Relaxed structures from a DFT study of Ca on Al's site next to F on O's site in Al2O3 (R-3c)

They can include metastable forms, forms that only their symmetry keeps from distorting, and reference structures, such as a clean host or a free molecule. Many lattices were held, and may come from another functional. Learned potentials proposed many of the starting structures, and made any amorphous part.

A supercell with the defect (75 Al, 1 Ca, 1 F and 113 O atoms, charge -1, net moment 1 μB), relaxed in HSE06:
190
Lattice="4.7596 10.9917 -4.3321 7.1393 -9.6178 -4.3321 -11.8989 -1.374 -4.3321" pbc="T T T"
Al -0.012 0.019 -11.066
Al 2.388 1.382 -10.672
Al 0.013 -2.731 -10.594
Al -2.392 1.38 -10.581
O -3.111 -5.25 -9.789
O -3.106 -2.803 -9.762
O -0.907 -4.095 -9.749
O 1.663 -2.848 -9.749
O -0.727 -1.254 -9.747
O 4.044 -1.281 -9.722
O -3.308 0.008 -9.747
O 1.448 0.015 -9.743
O 6.214 -0.008 -9.747
O 4.033 1.246 -9.729
O -0.761 1.266 -9.716
O -3.118 2.864 -9.741
O 1.656 2.867 -9.73
O -0.935 4.122 -9.728
O -3.108 5.38 -9.745
F -2.955 -7.525 -9.31
Al -4.747 -5.476 -8.894
Al 0.028 -5.476 -8.905
Al -2.371 -1.354 -8.907
Al 2.381 -1.355 -8.918
Al 7.13 -1.373 -8.909
Al -4.758 2.739 -8.902
Al 0.007 2.746 -8.908
Al 4.745 2.741 -8.915
Al -2.391 6.875 -8.902
Al -4.855 -8.229 -8.371
Al -2.372 -4.102 -8.436
Al 2.396 -4.111 -8.424
Al -4.742 0.002 -8.438
Al 0.007 0.007 -8.43
Al 4.756 0 -8.431
Al 9.509 -0.002 -8.433
Al -2.373 4.121 -8.417
Al 2.379 4.116 -8.428
Al -4.771 8.247 -8.416
O -6.471 -8.348 -7.564
O 0.752 -6.739 -7.576
O -6.236 -5.477 -7.57
O -1.458 -5.487 -7.591
O 3.314 -5.491 -7.577
O -4.027 -4.217 -7.588
O 0.738 -4.227 -7.587
O 5.5 -4.235 -7.57
O -6.406 -2.632 -7.581
O -1.647 -2.631 -7.591
O 3.116 -2.635 -7.574
O 7.864 -2.615 -7.593
O -3.828 -1.37 -7.585
O 0.926 -1.373 -7.588
O 5.678 -1.373 -7.577
O 10.442 -1.36 -7.592
O -6.377 -0.112 -7.629
O -1.645 -0.112 -7.582
O 3.111 -0.115 -7.577
O 7.86 -0.108 -7.59
O -4.01 1.49 -7.592
O 0.73 1.487 -7.571
O 5.482 1.483 -7.577
O 10.22 1.48 -7.568
O 3.299 2.745 -7.569
O 8.04 2.745 -7.585
O -6.192 2.754 -7.597
O -1.453 2.751 -7.57
O -4.021 4.018 -7.576
O 0.73 4.009 -7.571
O 5.482 4.005 -7.576
O -6.41 5.604 -7.575
O -1.649 5.605 -7.576
O 3.1 5.602 -7.572
O -3.833 6.861 -7.58
O 0.916 6.864 -7.584
O -6.427 8.125 -7.573
O -1.647 8.127 -7.58
O -3.938 -9.552 -7.502
O -1.541 -8.314 -7.455
O -4.096 -6.725 -7.509
O -4.035 9.66 -7.515
Al 0.003 -2.746 -6.752
Al -7.153 -6.854 -6.724
Al -2.378 -6.871 -6.739
Al 2.39 -6.87 -6.739
Al -4.745 -2.748 -6.741
Al 4.764 -2.745 -6.734
Al 9.512 -2.674 -6.743
Al -7.059 1.374 -6.727
Al -2.37 1.37 -6.739
Al 2.381 1.366 -6.741
Al 7.13 1.372 -6.745
Al -4.756 5.504 -6.738
Al -0.001 5.494 -6.737
Al 4.752 5.489 -6.745
Al -2.397 9.613 -6.74
Al 2.364 -9.624 -6.263
Al 0.002 -5.502 -6.259
Al -7.099 -1.386 -6.262
Al -2.379 -1.378 -6.266
Al 2.384 -1.38 -6.265
Al 7.135 -1.364 -6.262
Al 0 2.744 -6.257
Al 4.759 2.745 -6.26
Al -4.719 2.775 -6.253
Al -9.417 2.922 -6.322
Al 7.136 6.835 -6.259
Al -2.377 6.872 -6.256
Al 2.379 6.863 -6.262
Al -4.768 -5.496 -6.242
Al 4.76 -5.493 -6.245
O -7.576 0.146 -5.456
O -7.773 2.687 -5.457
O 3.999 -9.752 -5.413
O 6.327 -8.192 -5.41
O 1.644 -8.131 -5.415
O 3.827 -6.867 -5.411
O -0.914 -6.839 -5.376
O -3.111 -5.601 -5.407
O 1.654 -5.606 -5.415
O 6.405 -5.599 -5.382
O -5.493 -4.011 -5.413
O -0.731 -4.016 -5.424
O 4.03 -4.007 -5.414
O -3.292 -2.758 -5.423
O 1.458 -2.76 -5.435
O -8.065 -2.743 -5.415
O 6.215 -2.739 -5.413
O -5.45 -1.503 -5.425
O -0.734 -1.499 -5.441
O 4.029 -1.479 -5.404
O -3.097 0.11 -5.419
O 1.66 0.103 -5.427
O 6.411 0.111 -5.428
O -5.576 1.427 -5.404
O -0.915 1.363 -5.415
O 3.833 1.378 -5.403
O -3.077 2.645 -5.414
O 1.65 2.631 -5.4
O 6.413 2.636 -5.425
O -0.718 4.231 -5.403
O 4.024 4.222 -5.403
O -5.459 4.259 -5.414
O -3.287 5.499 -5.407
O 1.458 5.495 -5.417
O 6.212 5.471 -5.422
O 4.032 6.749 -5.423
O -0.728 6.751 -5.412
O 6.416 8.25 -5.404
O 1.632 8.337 -5.424
O 3.787 9.576 -5.43
Ca -9.596 0.068 -4.904
Al 4.711 -8.269 -4.568
Al -2.384 -4.129 -4.575
Al 2.376 -4.122 -4.576
Al -4.752 0.005 -4.58
Al 0.007 -0.033 -4.591
Al 4.769 0.011 -4.57
Al -2.369 4.127 -4.566
Al 2.371 4.12 -4.585
Al 4.767 8.24 -4.585
Al 2.363 -6.868 -4.093
Al -4.761 -2.753 -4.096
Al -0.013 -2.777 -4.114
Al 4.754 -2.743 -4.089
Al -7.116 1.376 -4.071
Al -2.375 1.365 -4.095
Al 2.378 1.37 -4.089
Al 0.007 5.505 -4.087
Al 4.78 5.502 -4.105
O 0.914 -4.143 -3.267
O -1.662 -2.877 -3.261
O 3.1 -2.87 -3.257
O -4.031 -1.272 -3.258
O 0.703 -1.312 -3.309
O -1.477 -0.028 -3.261
O 0.714 1.209 -3.28
O 3.123 5.439 -3.276
O 3.1 -5.387 -3.246
O -6.189 -0.006 -3.238
O 3.29 0.013 -3.213
O -4.012 1.26 -3.237
O -1.651 2.858 -3.247
O 3.104 2.861 -3.187
O 0.946 4.148 -3.235
Al -2.405 -1.399 -2.413
Al 2.336 -1.42 -2.41
Al -0.021 2.717 -2.427
Al -0.065 -0.051 -1.944
O 1.501 -0.389 -1.141
